Calculated properties

At the r2SCAN level, strontium lanthanum tantalum oxide (Sr<sub>2</sub>LaTaO<sub>6</sub>) (space group No. 148) (in the Ca<sub>2</sub>LaTaO<sub>6</sub> lattice) (remark: doubtful) shows a hole conductivity effective mass (directional harmonic mean) of 2.459 m0. According to r2SCAN, cesium lead mercury chloride (Cs<sub>2</sub>PbHgCl<sub>6</sub>) (space group No. 225) has a CBM effective mass of 0.29 m0. According to HSE06, CaOF (space group C2/m) has a CBM effective mass of 0.97 m0. According to MACE-MPA-0 (machine-learned potential), Hg<sub>3</sub>Cd<sub>3</sub>Se<sub>2</sub>Te<sub>4</sub> (space group No. 8) (remark: without LO-TO splitting) has a highest Γ-point phonon frequency of 156 cm^-1. At the PET-MAD-S 1.6 (machine-learned potential) level, TiAgAl<sub>3</sub> intermetallic (space group No. 156) shows an elastic stiffness coefficient c<sub>44</sub> of 41.38 GPa, a Poisson's ratio ν<sub>H</sub> in the Hill approximation of 0.303, a longitudinal wave velocity of the polycrystalline aggregate of 5.974 km s⁻¹, a v<sub>t</sub> (polycrystal) of 3.176 km s⁻¹ and a θ<sub>D</sub>^el of 404.3 K. According to TASK, TaCsSb<sub>2</sub>O<sub>8</sub> (space group No. 12) (remark: doubtful) has a hole conductivity effective mass (directional harmonic mean) of 2.842 m0. At the PET-OMat-S (machine-learned potential) level, Pt<sub>3</sub>Co<sub>3</sub>Al<sub>2</sub> intermetallic (space group No. 47) shows a compression modulus of 176 GPa. According to EAM (force field), TiAgAl intermetallic (space group No. 194) has a compression modulus of 97 GPa. According to PBEsol+D3(BJ), ordered GaTe<sub>0.5</sub>Se<sub>0.5</sub> (space group No. 187) (remark: doubtful: it includes the strain energy of another functional's geometry) has an enthalpy of formation of -0.34 eV atom⁻¹. At the r2SCAN level, CdF2 (space group Pnma) (+3% biaxial strain in the (010) plane) shows a CBM effective mass of 0.36 m0. In the lab, unstrained CdF2 (Fm-3m) shows an electron mass of 0.4 m_e. At the PBEsol level, MnFePdNi5 (space group Amm2) shows a frequency of the lowest Γ-point optical mode (negative values denote imaginary frequencies) of 140.8 cm^-1. According to HSE06, MoZn intermetallic (space group No. 139) (+2% isotropic strain within the (100) plane) has a density of states N(E) averaged over approximately E<sub>F</sub> ± 0.2 eV of 0.257 states/eV per atom, an elastic strain energy of 11.12 meV per atom and a mean biaxial stress (tension positive) of 5.772 GPa.